First-principles data

At the r²SCAN level, MnTiO4 [Pmn21] shows a magnetic moment of 0.0 μB per atom.

According to r²SCAN, TaCoSi2 [Pnma] (remark: the magnetic order is undecided) has a magnetic moment of 0.1 μB per atom.

At the r²SCAN+rVV10 level, monoclinic SrC3 [P2_1/c] shows a formation energy of -0.1 eV per atom.

At the r²SCAN level, rhombohedral Ca4HfAs4 [R-3m] shows a volume of 26 Å³ per atom.

At the r²SCAN level, perovskite YGaO3 [Pnma] shows a density of 6.25 g/cm³, an energy above competing phases of 31 meV/atom and a cohesive energy of 6.10 eV/atom.

According to the relaxation of a second structure type (r²SCAN), NaCl-type magnesium selenide has a calculated functional's gap in the zinc-blende form of 3.33 eV.

According to G₀W₀@r²SCAN, triclinic ReSi18N30H11 [P1] (start: r²SCAN) has a least direct gap by G0W0 from r2SCAN of 2.82 eV and an excess of the least direct gap over the band gap by G0W0 from r2SCAN of 0.00 eV.

According to r²SCAN+U+rVV10, triclinic CoSbF6 [P-1] has a density of 4.66 g/cm³ and an energy above competing phases of 34 meV/atom.

At the r²SCAN level, trigonal Cu6Sn [P-3] shows a volume of 14 Å³ per atom.

According to r²SCAN, monoclinic YOsO4 [P2_1/c] has a density of 7.82 g/cm³, an energy above competing phases of -26 meV/atom and a cohesive energy of 6.27 eV/atom.

According to r²SCAN, tetragonal BaIr2Si2 [I4/mmm] has a density of 9.35 g/cm³, an energy above competing phases of 57 meV/atom, a cohesive energy of 6.03 eV/atom and a states at Fermi level of 0.20 per eV per atom.

At the r²SCAN level, orthorhombic VMnC [P2_12_12] shows a volume of 10 Å³ per atom.

According to optB86b-vdW, PbInTe [R-3m] has a volume of 38 Å³ per atom.

According to HSE, orthorhombic ZnMnSe2 [Pmn2_1] has a calculated least direct gap of 2.71 eV.

At the r²SCAN+rVV10 level, monoclinic Cd3TeO5 [P2_1] shows a volume of 14 Å³ per atom.

At the G₀W₀@HSE06 with spin-orbit coupling level, tetragonal Ba2Ge [P4/nmm] shows an inversion energy by G0W0 (negative if inverted) of 0.19 eV and a margin of the class by G0W0 of 0.19 eV.

According to HSE, rhombohedral Mg14AlCr3O6(CO3)14 [R3] has a calculated band gap of 3.6 eV.

According to r²SCAN+U, trigonal CrMoO3(01-12) surface [P-3] has an ionization energy of 4.7 eV.

At the the RPA on formation and cohesion (on r²SCAN's orbitals) level, orthorhombic TiCuSi [Pnma] shows a cohesive energy by the RPA of 4.60 eV per atom.

According to DD-r²SCANH with spin-orbit coupling, Cs2ZnSn [Cmcm] has a calculated band gap of 1.3 eV.

According to r²SCAN, Mn6IrGe [Fm-3m] has a formation energy of -0.2 eV per atom.

According to r²SCAN+U+rVV10, triclinic CoSnO4 [P-1] has a formation energy of -1.4 eV per atom.

At the r²SCAN level, Mo2MnB2 [P4/mbm] shows a shear modulus of 191 GPa and a Young's modulus of 466 GPa.

At the r²SCAN+U level, orthorhombic CsFeO2(310) surface [Ima2] (remark: may be polar) shows a surface energy of 0.9 J/m².

According to r²SCAN, orthorhombic Sr2Mo2O5 [Pbam] (remark: the magnetic order is undecided) has a magnetic moment of 0.1 μB per atom.

At the r²SCAN+U+rVV10 level, monoclinic Sn3VO5 [P2_1/c] shows a density of 6.25 g/cm³, an energy above competing phases of 38 meV/atom and a states at Fermi level of 0.06 per eV per atom.

According to HSE, monoclinic AlPON2 [C2/c] has a calculated least direct gap of 5.52 eV.

According to AFQMC on the volume (with the RPA's size correction), LiAlW2N4 [Pnnm] has a volume by AFQMC of 9.02 Å³ per atom, a correction by AFQMC to the volume of -0.4 % and a bulk modulus by AFQMC of 273 GPa.

At the r²SCAN+U level, trigonal BaFe8In4V2O24 [P-3m1] shows a formation energy of -2.0 eV per atom.

At the r²SCAN level, rhombohedral Cu3InO3 [R-3c] shows a calculated band gap of 0.6 eV.

According to r²SCAN, SrZnSn5 [Cc] has a volume of 32 Å³ per atom.

At the r²SCAN+rVV10 level, hexagonal Hf6AlP2 [P-62m] shows a volume of 18 Å³ per atom.